r²SCAN run on Ba₂AgCu intermetallic (space group P4/mmm) finished: calculated band gap Eg = 0.00 eV
HSE12s run on LaCu₂GeSi (space group I4mm) finished: calculated band gap Eg = 0.00 eV
r2SCAN+SOC run on Cu₂GaBSe₄ (space group I-4) finished: calculated band gap Eg = 1.26 eV
HSE06 run on K₂Na₂ZrS₃Se (space group Cm) finished: calculated band gap Eg = 3.92 eV
rVV10 run on Hg₃Sb₂AsP₃ (space group Cm) finished: calculated band gap Eg = 0.00 eV
HSE06 run on potassium sodium iridium hydride K₂NaIrH₆ (space group Fm-3m) finished: calculated band gap Eg = 3.89 eV
HSE06 run on Ca2HgZnSe4 (space group R3m), on the lattice of Ca2HgZnS4 finished: calculated band gap Eg = 1.74 eV
AM05 run on magnesium cadmium mercury telluride Mg₂Cd₂HgTe₅ (space group R3m), biaxial ε∥ = -3.6%, (0001) plane finished: calculated band gap Eg = 0.74 eV
AK13 run on In4AlSb5 (space group I-4) finished: calculated band gap Eg = 0.69 eV
DD-RSH-CAM run on potassium thallium tantalum oxide KTl₂TaO₄ (space group Cm), biaxial ε∥ = -1%, (001) plane finished: calculated band gap Eg = 4.69 eV
PBEsol run on aluminum ruthenium boride AlRu₂B₂ (space group P4/mbm) finished: calculated band gap Eg = 0.00 eV
HSE06 run on zirconium tantalum niobium germanide Zr₂TaNbGe₂ (space group Immm), biaxial ε∥ = +3%, (001) plane finished: calculated band gap Eg = 0.00 eV